First-principles data

At the r²SCAN level, the oxygen vacancy with adjacent nitrogen substitution (2 N for 2 O) close to the interface of amorphous SiO2 on amorphous InGaZnO4 (model 2) (in the amorphous InGaZnO4, 1.3 Å away from interface 2) (remark: one site in one model; the glass itself may hold the carrier; a nearby site is lower; a lower state of another sort isn't counted; the defect moves or rebonds away from this site; includes a wider rearrangement of the stack; an unsure charge correction; the same calculation in HSE06 missed its lab check) shows an E(+4/+3) − E_V, with E_V of amorphous InGaZnO4 of 0.19 eV and an E(+3/0) − E_V, with E_V of amorphous InGaZnO4 of 0.59 eV.
According to TASK, defect complex of an oxygen vacancy and an added nitrogen atom near the a-Al2O3/a-InGaZnO4 heterointerface (in the amorphous InGaZnO4, 6.4 Å away from interface 1) (remark: one site in one model; the glass itself may hold the carrier; includes a wider rearrangement of the stack; the same calculation in HSE06 missed its lab check) has an E(+3/+2) − E_V, with E_V of amorphous InGaZnO4 of 1.58 eV.